Computed values

Calculations on an O atom (neighbours Ga at 1.78 Å (which has 3 O), Ga at 1.90 Å (4 O), In at 2.26 Å (5 O); 2.83 Å from the defect) at an O vacancy (charge +2; the missing O was bonded to 1 In, 1 Ga and 2 Zn; nearest metals In at 2.2 Å, Ga at 2.4 Å, Zn at 2.4 Å, Zn at 2.5 Å and In at 3.6 Å) in a-InGaZnO4 cooled at a rate of 270 × 10¹² K/s with LAK ΔSCF on r2SCAN geometries (remark: not checked against measurements; a learned potential made the glass; without the cell's charged background, about 0.2 eV higher per unit of positive charge) yield an O 1s core-level shift (CLS) from the mean O binding energy in the pristine film of 1.32 eV.

Calculations on Sn on Si's site next to a vacancy of Si in alpha-quartz SiO2 (P3221) (charge 0, atom: O with 2 O at 1.44 to 1.48 Å, part of the defect) with PBEsol ΔSCF on r2SCAN geometries (remark: such values missed their lab check; less sure, as charge may have moved towards the hole) yield an O 1s core-level shift (CLS) referenced to the ideal bulk crystal of 3.55 eV.

With r2SCAN ΔSCF on HSE06 geometries, we obtain for an O atom (bonded to 2 Si at 1.63 to 1.65 Å with an angle of 132°; 3.4 Å from the defect's centre; 1.7 Å into the amorphous SiO2 from the interface) at an O vacancy (charge 0; 0.3 Å into the Si from the interface) in a stack of SiO2 on Si(001) under 1.5% biaxial tension (remark: atoms' shifts narrowly missed their lab check; one small model of the interface) an O 1s BE shift (reference: mean peak position inside the amorphous SiO2, defect absent) of -0.79 eV.